Calculated properties

[r²SCAN+SOC] Y2Au2Zn3 (C2/m): DOS near EF (about ±0.4 eV) = 0.515 states/eV per atom
[HISS] CdGa4Bi4S (R3m), (010) facet, 6.6 Å thick film: E_vac − E_VBM = 4.83 eV
[TM] FePd2Zn, thin film exposing the (110) face, thickness ≈ 8 Å: E_vac − EF = 4.68 eV
[PBEsol] β-USi2 (P6/mmm): net magnetization = 0.51 μB/atom
[HSE06] ordered FeSi4As1.5P2.5 (P1): average nearest-neighbor distance around As (CN = 4) = 2.369 angstrom
[optB86b-vdW] Pd3Ag2Sn (Cmmm): calculated band gap = 0.00 eV
[PBEsol] YAu4 (C2/m) (remark: doubtful: it relaxed to a cell whose proportions differ from the given one's by over 8%): DOS near EF (about ±0.2 eV) = 0.267 states/eV per atom
[HSE06] Pb6SSe3Te2 (C2/m), neutral Pb interstitial (Pb(i)), 36 atoms per supercell: largest atomic shift in the host crystal = 1.359 angstrom
[PBEsol] IrIn6Se2S (P1), Br substitutional on Se (BrSe) (5-fold site), site fraction 1/6 (remark: doubtful: the average over energy may be far from the value at the Fermi level itself, and can even change the other way): DOS near EF (about ±0.4 eV) = 0.195 states/eV per atom
[DD-r²SCANH] ordered Hf0.5Zr0.5SnSe4 (P3m1): calculated widest band gap in the vicinity of the Fermi level = 1.254 eV, calculated gap between the highest occupied and lowest unoccupied levels = 1.254 eV
[N12] PtPd3As (C2/m): DOS near EF (about ±0.4 eV) = 0.489 states/eV per atom
[LDA] MgScZr2 (P4mm), (110) facet, 11.1 Å thick film: E_vac − EF = 3.73 eV
[optPBE-vdW] CmCl3 (P63/m), (0001) facet, 6.2 Å thick film (remark: doubtful: it includes the strain energy of another functional's geometry): surface formation energy = 0.50 J/m2
[r2SCAN] Nb3V2W3 (Cmmm): B0 = 226 GPa
[SevenNet-l3i5 (machine-learned potential)] ZnInNO (Pmc21): formation energy per atom = -0.66 eV atom⁻¹
[HSEsol] celestine (SrSO4) (Pnma), (001) surface, 6.9 Å film: calculated minimum direct band gap = 6.874 eV